Within DFT (PBE), hexagonal Ba4OBr6 in #186 (uniaxially strained by -0.75% along [0001]) is found to have an energy relative to the unstrained cell of 0.174 meV/atom and a uniaxial stress, positive in tension of -0.197 GPa.

BaSrZr2O6 in Pmm2 (-1% uniaxial strain along [100]) was studied in rigid-ion Morse (force field) (remark: doubtful), where its energy relative to the unstrained cell equals 1.712 meV/atom and its uniaxial stress, positive in tension equals -3.835 GPa.